Simulation summary

hydroxylated m-HfO₂(-111) with terminal and bridging OH coverages of 2.3 and 2.3 nm⁻², surface Hf atom (bonded to 6 O, and to Cl of the adsorbate; 1.9 Å below the adsorbate-free surface's top heavy atom) beside intact adsorbed Cl2, coverage = 0.76/nm2 by PBEsol ΔSCF on r2SCAN+rVV10 geometries (remark: its lab check passed, but had no case like this; its calibration, in a metal, may not carry over; less sure for a transition metal in a compound) → Hf 4f7/2 XPS peak position on a binding-energy scale zeroed at the adsorbate-free surface's vacuum level and calibrated with one measured line 21.15 eV
C11b WSi₂ (314) twin boundary by PBEsol (remark: not checked against measurements) → work of separation (W_sep) 3.51 J/m^2
Si(100)-(2×1), with one F on each dimer atom, etch step (*Si)2(*SiF)SiF + HCl(g) → (*Si)2SiClF + *SiHF (HCl breaking the Si-Si dimer bond), 1.18 nm² cell by HSE06-D3(BJ)//r2SCAN+rVV10 (remark: r2SCAN+rVV10 missed its lab check on barriers) → activation barrier relative to the adsorbed reactants 1.50 eV, energy of the transition state with respect to the infinitely separated reactants 1.31 eV, ΔE‡_rev 2.40 eV, overall reaction barrier, taken as the greatest climb from any state to one after it 1.50 eV
ion-pair production in the gas phase (e + FeF(CO) → Fe(CO)⁺ + F⁻ + e) by B2GP-PLYP-D3(BJ)//ωB97X-D3(BJ) (remark: not checked against measurements; spin-contaminated) → thermochemical threshold E_th(0 K) 9.00 eV
a-InGaZnO (In:Ga:Zn = 1:1:2), O atom (neighbours Zn at 1.89 Å (which has 4 O), Zn at 1.98 Å (3 O), Zn at 2.05 Å (4 O), Zn at 2.27 Å (4 O); 2.54 Å from the defect) at an O vacancy holding two H (charge 0; as two H on metals; the missing O was bonded to 1 In and 3 Zn; nearest metals Zn at 1.8 Å, In at 2.1 Å, Zn at 2.1 Å, Zn at 2.6 Å and Zn at 3.5 Å) by LAK on r2SCAN geometries (remark: such values missed their lab check; a learned potential made the glass) → ¹⁷O quadrupole coupling constant (C_Q) 1.64 MHz, quadrupolar asymmetry parameter η_Q 0.49
wurtzite GaN (P6₃mc), F interstitial defect, spin-polarized, total moment 0 μB at charge state +1 and 1 μB at charge state 0 by HSE06 (remark: one charge is never the lowest (negative U); one vibration describes it poorly; such values missed their lab check) → effective phonon energy ħΩ in charge state +1, along the +1/0 configuration coordinate 35 meV, effective phonon energy ħΩ in charge state 0, along the +1/0 configuration coordinate 32 meV
zirconium impurity at the (10-11)[1-210] symmetric tilt boundary in hexagonal close-packed ruthenium, A = 0.66 nm² per solute by r2SCAN (remark: this method missed its lab check) → solute binding energy at the most stable site relative to a substitutional site in bulk Ru, negative if bound -0.59 eV
the aqueous cleavage of the Sn-O bond of Sn(OH)3-OSn(OH)3 (a cluster model of SnO2) by two HF, 3 further explicit waters, etchant at 1 mol/L, its parts already together, a path on which the metal first binds the new group by r2SCAN-D4/SMD//B3LYP-D4 (remark: this method missed its lab check; the metal has fewer neighbors than in many solids, so may react far more easily than its film; the metal may hold too few waters; ωB97M-V's barriers on metals are below measured ones; forms with a further bridge, which can be much lower, were left out) → Gibbs energy of activation at 25 °C taken as the largest increase from the reactants or any preceding minimum 67.0 kJ/mol, common logarithm of the transition-state theory (TST) rate per bond per second with 1 molar pre-associated etchant at 25 °C 1.1
amorphous HfO₂ on single-layer MoS₂, Hf atom (bonded to 6 O at 2.02 to 2.46 Å; 2.1 Å from the defect's centre; 2.0 Å into the amorphous HfO2 from the interface) at an O dangling bond (backed by one Hf) (charge -1; 2.0 Å into the amorphous HfO2 from the interface) in a stack by PBEsol ΔSCF on HSE06+D3(BJ) geometries (remark: atoms' shifts narrowly missed their lab check; one small model of the interface; the frozen core made Hf's shifts 21% too large in test molecules) → Hf 4f binding energy shift with respect to the same atom without the defect -0.18 eV, contribution of initial-state effects to the hafnium 4f XPS shift compared with the same atom without the defect -0.15 eV, ΔE_B^final(Hf 4f), screening term only, vs. the same atom without the defect -0.03 eV
splitting of surface-bound CH₂NH₂ into surface-bound CHNH₂ and one hydrogen adatom on the (001) face of beta-Mo₂N terminated by molybdenum and nitrogen by rev-vdW-DF2 → C-H bond length in the transition state (breaking bond) 1.67 Å, ν‡ (magnitude of the imaginary frequency, fixed slab) 792 cm⁻¹, q_ads(TS), net Bader charge -0.68 e, zero-point energy correction to the forward activation energy -0.15 eV
a-InGaZnO₄ at a low density of 5.53 g/cm³, In atom (bonded to 6 O at 2.10 to 2.55 Å), sample 1, generated by quenching, no defect introduced by HSE06 on r2SCAN geometries (remark: such values missed their lab check, which had only other elements; a learned potential made the glass) → ¹¹⁵In quadrupole coupling C_Q (eQV_zz/h) 240 MHz
gas-phase reaction SiH2I2 → SiHI + HI by transition-state theory on ωB97M(2)//ωB97M-V (remark: not checked against measurements; the saddle lies below the separated products) → log10 of the high-pressure-limit rate constant in s⁻¹ at 200 °C -13.3, log10 of the high-pressure-limit rate constant in s⁻¹ at 300 °C -8.5, log10 of the high-pressure-limit rate constant in s⁻¹ at 400 °C -5.1
the gas-phase dissociation SeOCl2⁻ → SeCl2 + O⁻ by ωB97M-V//ωB97X-D3(BJ) (remark: not checked against measurements) → E_diss at 0 K 4.92 eV
unsupported 7-cation-layer ZrO₂ (-101) slab cleaved from the monoclinic P21/c phase, adsorbate-free by HSE06 on r2SCAN+rVV10 geometries (remark: not checked against measurements) → surface formation energy (mean of both faces) 1.4 J/m^2, ΔE vs. bulk monoclinic (P21/c) 427.2 meV per cation, unsigned vacuum potential jump ΔV_vac between opposite faces 0.00 eV
TS1 for Ga–P bond cleavage in Ga(OH)₂(H₂O)-PH₂ (GaP cluster model) by aqueous OH⁻, 2 further explicit waters, etchant at 1 mol/L, hydrolysis; at this point: Ga-O forms and Ga-P breaks by B3LYP-D4/C-PCM → gallium–phosphorus separation along the bond to the leaving group 3.252 Å, modulus of the imaginary frequency ω_i 114 cm⁻¹, length of the forming Ga–O bond 1.995 Å, angle between the forming bond and the leaving-group bond 72 deg
gas-phase reaction P(NMe2)3 + H2O → P(NMe2)2(OH) + HNMe2 by ωB97M(2)//PBE0-D3(BJ) (remark: not checked against measurements) → heat of reaction at 298 K (ΔH, negative if exothermic) -17.1 kJ/mol
InCl3 adsorbed on α-quartz SiO2(0001) with 9.7 geminal silanols per nm², coverage 0.70 per nm², intact by HSE06-D3//r2SCAN+rVV10 (remark: the same calculation in r2SCAN+rVV10 missed its lab check; counts from the monomer, though the vapour can be largely dimers) → binding energy to the surface (negative if bound) -1.30 eV
MoTe₂ (2H polytype, P63/mmc) containing 4.1×10²⁰ Nb atoms per cm³ on 3.12% of its Mo lattice sites, layered crystal in bulk form, neutral dopant superlattice, r2SCAN+rVV10 cell parameters of the undoped host, SOC excluded by r2SCAN on r2SCAN+rVV10 geometries (remark: not checked against measurements; the sampled k-points may miss some valleys) → Fermi level position below the valence band maximum of the undoped host at the same hole concentration with a jellium background 0.120 eV
GaN (wurtzite), Mg content 12.5% and Si content 12.5% of cation sites, fully relaxed, single Ga₃₆Mg₆Si₆N₄₈ SQS by HSE06 (remark: not checked against measurements) → basal-plane static dielectric constant at fixed strain 9.37, ε_zz (static, z ∥ c) at constant strain 10.34
4H-SiC (P6₃mc), Si vacancy defect, 4H polytype, charge state -2, S = 1, at the quasi-cubic Si site, approximately Cs symmetry by DD-PBE0 on HSE06 geometries (remark: such values missed their lab check; not fully relaxed; not corrected for spin contamination; values under 150 MHz may be the supercell's) → spin-spin dipolar zero-field splitting parameter D 1758 MHz, magnitude of the zero-field splitting parameter E (spin-spin contribution only) 128 MHz
Ta (Im-3m), [001] step on the (110) surface, non-reconstructed (310) vicinal slab, 1 ML step height, 4.6 Å terrace width by LDA on rescaled PBEsol geometries (remark: the same calculation in r2SCAN+rVV10 missed its lab check) → step formation energy E_step per unit cell along the step 549 meV, step line energy 168.4 meV/Å
amorphous Si3N4 with 4.3 NH2 and 4.3 NH per nm², reaction N-H* + Hf(OtBu)4 → N-Hf(OtBu)3* + tBuOH (Hf(OtBu)4 = tetrakis(tert-butoxo)hafnium) at a full inhibitor layer of acetic acid (bound by AcOH + NH2* → C2H3O2* + NH3; 4.3 per nm²), 1.16 nm² cell by r2SCAN+rVV10 (remark: not checked against measurements; its edge-sharing tetrahedra may be unusually reactive; one patch of a glass that a learned potential made; the slab has a lower form) → ΔE_rxn (separated reactants → separated products) 1.10 eV
the gas-phase reaction HF + Si(OH)(OSiH3)3 → H2O + SiF(OSiH3)3, second reactant: a molecular model of a lone silanol; surface modeled: silica by ωB97M-V//ωB97X-D3(BJ) (remark: not checked against measurements) → activation enthalpy ΔH‡ at 298 K for the singlet pathway from isolated reactants 58.8 kJ/mol
w-AlN, Al antisite on the N site, charge +1, spin 3/2, about C3v symmetry, nucleus: N with 4 Al at 1.88 to 1.89 Å, 2.95 Å from the atom with the most spin, mean of 3 alike by PBEsol on HSE06 geometries → ¹⁴N Fermi contact hyperfine constant 7.99 MHz, ¹⁴N anisotropic hyperfine constant b (A∥ = a + 2b) 1.41 MHz, C_Q(¹⁴N) 0.36 MHz, Voronoi atomic spin population ρ 0.094 electrons
atomic Ru adsorbed on Al-terminated RuAl(100) precovered with 9.3 Al per nm², A = 1.07 nm² by RPBE//rev-vdW-DF2 (remark: the same calculation in rev-vdW-DF2 missed its lab check on clean surfaces) → ΔE_form vs. Ru(s) -0.46 eV, ΔΔE_ads vs. clean surface (positive = weaker binding) -1.57 eV
one Cr atom on free-standing pristine monolayer h-BN, where it lands, in a periodic sheet of 72 atoms by r2SCAN+rVV10 → E_HOMO vs. vacuum level on the side with the atom -3.71 eV, lowest unoccupied molecular orbital (LUMO) energy with respect to the vacuum on the atom's side of the sheet -1.45 eV
the (10-13)[1-210] symmetric tilt grain boundary in hcp Hf by RPBE (remark: the same calculation in r2SCAN missed its lab check) → GB energy 0.355 J/m^2
the second intermediate in the aqueous cleavage of the Si-O bond of Si(OSiH3)2(OH)-OSiH3 (a cluster model of SiO2) by two HF, 3 further explicit waters, etchant at 1 mol/L, its parts already together, associative path; at this point: adduct by B3LYP-D4/C-PCM → silicon–oxygen separation along the bond to the leaving group 2.014 Å, Si-F bond length (entering group) 1.667 Å, angle between the newly bound group and the leaving group at the reaction center 178 deg
C54 TiGe₂, lattice parameters a < b < c by r2SCAN + Boltzmann transport with electron-phonon scattering (remark: this method missed its lab check) → electron-phonon resistivity at 295 K along [100] 12.7 micro-ohm cm, ρ_ph along the b axis at 295 K 15.3 micro-ohm cm, ρ_ph along the c axis at 295 K 13.4 micro-ohm cm, electron-phonon resistivity ρ_e-ph at 295 K (inverse of the orientationally averaged conductivity) 13.7 micro-ohm cm, λ_mfp at 295 K, from ρλ/ρ_e-ph 10.4 nm
gaseous B(NH3)⁺, singlet, cation of: ammineboron by ωB97X-D3(BJ) → d(B–N) 1.596 Å
an extra Mg atom in amorphous TaC, relaxed from the largest voids, mean over sites by PBEsol on r2SCAN geometries (remark: the same calculation in r2SCAN missed its lab check; a learned potential made the glass; the glass settled further at some sites; other atoms move most in some hops; single hops understate the barrier to diffusion) → migration barrier of the lowest-energy single hop, relative to its starting site 1.90 eV, dissolution energy at the saddle point of the lowest-barrier hop, relative to bulk Mg 1.00 eV
Al(CH3)2 adsorbed on Al-terminated θ-CuAl2(001) precovered with 2.2 acac per nm², 1.83 nm² cell, acac: acetylacetonate by optB88-vdW//rev-vdW-DF2 (remark: the same calculation in rev-vdW-DF2 missed its lab check on clean surfaces; the surface itself rearranges; the layer has a lower arrangement that the search missed) → formation energy, ΔE_form, using solid Al, CH₄ gas and H₂ gas as references 0.39 eV